Computed values

Calculations on KNbSe2 in P63/mmc (temperature: 600, doping: 19) with scattering in proportion to the density of states in r2SCAN with spin-orbit coupling yield a Seebeck coefficient with 10¹⁹ electrons per cm³ at 600 K, with scattering in proportion to the density of states of -494 μV/K and a Seebeck coefficient with 10¹⁹ holes per cm³ at 600 K, with scattering in proportion to the density of states of 272 μV/K. With Boltzmann transport with scattering in proportion to the density of states (r2SCAN's bands fitted to HSE06's, with spin-orbit coupling), we obtain for tetragonal AlInCu2S4 in #82 (temperature: 600, bands: hse06, doping: 19) a Seebeck coefficient with 10¹⁹ electrons per cm³ at 600 K, with scattering in proportion to the density of states of -152 μV/K and a Seebeck coefficient with 10¹⁹ holes per cm³ at 600 K, with scattering in proportion to the density of states of 479 μV/K. Calculations on orthorhombic Rb2Te3 in #62 (temperature: 600, bands: hse06, doping: 19) with Boltzmann transport with scattering in proportion to the density of states (r2SCAN's bands fitted to HSE06's, with spin-orbit coupling) yield a Seebeck coefficient with 10¹⁹ electrons per cm³ at 600 K, with scattering in proportion to the density of states of -377 μV/K and a Seebeck coefficient with 10¹⁹ holes per cm³ at 600 K, with scattering in proportion to the density of states of 461 μV/K. With Boltzmann transport with scattering in proportion to the density of states (r2SCAN's bands fitted to HSE06's, with spin-orbit coupling), we obtain for monoclinic Cu2Sr4O7 in #14 (temperature: 600, bands: hse06, doping: 19) a Seebeck coefficient with 10¹⁹ electrons per cm³ at 600 K, with scattering in proportion to the density of states of -498 μV/K and a Seebeck coefficient with 10¹⁹ holes per cm³ at 600 K, with scattering in proportion to the density of states of 464 μV/K. With Boltzmann transport with scattering in proportion to the density of states (r2SCAN's bands fitted to HSE06's, with spin-orbit coupling), we obtain for MgGeP2 in I-42d (temperature: 600, bands: hse06, doping: 19) a Seebeck coefficient with 10¹⁹ electrons per cm³ at 600 K, with scattering in proportion to the density of states of -239 μV/K and a Seebeck coefficient with 10¹⁹ holes per cm³ at 600 K, with scattering in proportion to the density of states of 246 μV/K. With Boltzmann transport with scattering in proportion to the density of states (r2SCAN's bands fitted to HSE06's, with spin-orbit coupling), we obtain for tetragonal ZnCN2 in #122 (temperature: 600, bands: hse06, doping: 19) a Seebeck coefficient with 10¹⁹ electrons per cm³ at 600 K, with scattering in proportion to the density of states of -307 μV/K and a Seebeck coefficient with 10¹⁹ holes per cm³ at 600 K, with scattering in proportion to the density of states of 560 μV/K. With Boltzmann transport with scattering in proportion to the density of states (r2SCAN's bands fitted to HSE06's, with spin-orbit coupling), we obtain for ottemannite Sn2S3 in #62 (temperature: 600, bands: hse06, doping: 19) a Seebeck coefficient with 10¹⁹ electrons per cm³ at 600 K, with scattering in proportion to the density of states of -445 μV/K and a Seebeck coefficient with 10¹⁹ holes per cm³ at 600 K, with scattering in proportion to the density of states of 378 μV/K.